Calculated properties

Si(110):H (1 H per top Si), etch step (*Si)(*SiH)2Si• + CHF3(g) → (*Si)(*SiH)2SiF + CHF2(g) (the dangling bond taking F from CHF3), cell area 1.25 nm² by HSE06-D3(BJ)//r2SCAN+rVV10 with a CCSD(T) cluster correction (remark: not checked against measurements) => initial-state adsorption energy Ead (negative for binding) -0.15 eV, reaction energy from separated reactants to separated products -0.30 eV, reaction energy before product desorption (relative to isolated reactants) -0.41 eV, desorption energy E_des of the volatile product 0.12 eV
fluorine-passivated α-Al2O3(0001) with 15.3 fluorine atoms per nm², ligand transfer F* + AlCl2(CH3) → Cl* + AlFCl(CH3), which hands Cl to a top Al atom (originally bonded to 3 O and 3 F), 1.37 nm² supercell by rev-vdW-DF2//r2SCAN+rVV10 (remark: not checked against measurements) => binding energy of the reactant on the surface before reaction (negative if bound) -0.33 eV, ΔEr between separated reactants and separated products, surface in its lowest-lying structure found 0.84 eV
(101) face of α-cristobalite (SiO2) bearing 4.9 single silanols (≡Si–OH) per square nanometre, reaction O-SiH3* + MeNH2 → O-SiH2(NHMe)* + H2 (co-reactant's ligand exchange; following O-H* + SiH3(NiPr2) → O-SiH3* + HNiPr2; the grafted Si is bonded to one O of the surface), cell area 1.63 nm² by r2SCAN+rVV10 (remark: not checked against measurements) => reactant Ead (negative for exothermic adsorption) -0.91 eV, reaction energy from separated reactants to separated products -0.85 eV, reaction energy at the best site found, after byproduct desorption and relative to the separated reactants -0.98 eV, reaction energy ΔEr before product desorption, referenced to the separated reactants -0.90 eV, E_des of the gas-phase product 0.05 eV
Ge(111):H (1 H per top Ge), etch step (*Ge)SiHCl2 + HCl(g) → *GeH + SiHCl3(g) (HCl breaking the last Si-Ge back bond), cell area 1.25 nm² by HSE06-D3(BJ)//r2SCAN+rVV10 with a ωB97M-V cluster correction (remark: not checked against measurements) => initial-state adsorption energy Ead (negative for binding) -0.21 eV, reaction energy from separated reactants to separated products -0.36 eV, reaction energy before product desorption (relative to isolated reactants) -0.72 eV, desorption energy E_des of the volatile product 0.36 eV